Computed values

Q: What does r2SCAN give for Pt7Ge3Si in #187 (remark: doubtful: it relaxed to a cell whose proportions differ from the given one's by over 8%)?
A: The formation enthalpy is -0.3 eV per atom.

Q: What does PBEsol give for GaW4Te4Se4 in #216?
A: The DOS within ~0.4 eV of EF is 0.608 states/eV per atom.

Task: estimate the HSE06 result for OsCsF6 in #166 (uniaxial strain ε = +1% along [1-100]) (remark: doubtful: two programs disagree under PBEsol).
Answer: directionally averaged hole effective mass (harmonic mean) 8.585 m₀

Task: estimate the r2SCAN result for Co5Cr in #65.
Answer: DOS within ~0.2 eV of EF 0.926 states/eV per atom, near-EF spin polarization -20.87 % and max. atomic spin moment ms 1.714 μB